## reaction AlH(CH3)2* + RhF6* → AlH(CH3)2F* + RhF5* on the Al/Rh-terminated RhAl(110) surface
optB88-vdW//rev-vdW-DF2 results
remark: the same calculation in rev-vdW-DF2 missed its lab check; a bond is so stretched that an adsorbate may be little more than its pieces; only an estimate, as no saddle converged
transition-state energy relative to the separately adsorbed reactants: 0.10 eV

## alpha-alumina (R-3c), Sn-for-Al substitution, charge +1, no free-carrier scattering, 1e20 defects/cm³
HSE06 (partly with r²SCAN force constants) + T-matrix and Boltzmann transport results
remark: the same calculation in r2SCAN missed its lab check on dopants that give free carriers; the defect's scattering is probably a little low
mean phonon-defect scattering rate at 2 THz (force-constant perturbation only): 0.12 ns⁻¹
mean phonon-defect scattering rate at 3 THz (force-constant perturbation only): 0.67 ns⁻¹
mean phonon-defect scattering rate at 4 THz (force-constant perturbation only): 2.4 ns⁻¹
mean phonon-defect scattering rate at 6 THz (force-constant perturbation only): 17 ns⁻¹
mean phonon-defect scattering rate at 8 THz (force-constant perturbation only): 54 ns⁻¹
mean phonon-defect scattering rate at 12 THz (force-constant perturbation only): 100 ns⁻¹